As2AuK5 (space group P63/mmc) by r2SCAN + spin-orbit coupling (remark: The undoped crystal's own electrons and holes change the coefficient by 10 μV/K or more up to 10¹⁸ per cm³ at 600 K and up to 10¹⁹ at 900 K, and the second set's often at heavier doping and lower temperature too. Those values, of which some even have their sign reversed, hang on the gap, and on giving electrons and holes the same relaxation time. r2SCAN usually makes a gap too narrow. HSE06 gives these bands a gap of 1.00 eV) => undoped conductivity over relaxation time (a, 600 K) 0.0077 ×10¹⁸ per Ω m s, undoped conductivity over relaxation time (a, 900 K) 0.14 ×10¹⁸ per Ω m s, undoped conductivity over relaxation time (c, 600 K) 0.013 ×10¹⁸ per Ω m s, undoped conductivity over relaxation time (c, 900 K) 0.23 ×10¹⁸ per Ω m s